Q: What does GGA-PBE give for Bi substituting for Ge in Cu2GeSe3 (Cm) (1 in 5)?
A: The average DOS within approximately ±0.4 eV of the Fermi level is 0.236 states/eV per atom.

Q: What does SevenNet-0 (machine-learned potential) give for rhombohedral BiAlO3 (R3c)?
A: The ΔH_f is -2.12 eV per atom.